DFT results

Q: What does r2SCAN give for YAgOSe(11-20) surface [R-3m] (5.9 Å thick layer) (remark: doubtful: the cells may differ in a second way, such as a distortion that only some of them made, so their differences needn't come from the stated change)?
A: The ionization potential is 5.01 eV.

Q: What does LDA give for Mg₄GaSn₅(1 1 0) surface [P4/mmm] (4.7 Å thick layer) (remark: doubtful: it includes the strain energy of another functional's geometry)?
A: The surface energy is 0.60 J/m2.

Task: estimate the HISS result for a neutral Pb-on-Hg antisite in PbSn₂HgTe₄ [P2/m] (periodic cell with 32 atoms).
Answer: density of states within about 0.4 eV of the Fermi level 0.170 states/eV per atom

Q: What does HSE12s give for the (010) surface of PdCo3SiGe3 [Cm] (8.9 Å film)?
A: The computed band gap is 0.00 eV.